DFT results

Q: What does DFT-HSE06 give for Cd3MgSeTe3 in #156?
A: The calculated max. energy gap near E_F is 1.407 eV and the calculated energy gap between occupied and unoccupied states is 1.407 eV.

Task: estimate the DFT-r2SCAN result for neutral H at an interstitial site in Cd6SSe5 in #65 (24 atoms per supercell).
Answer: displacement d_max of the most displaced host atom 0.381 Å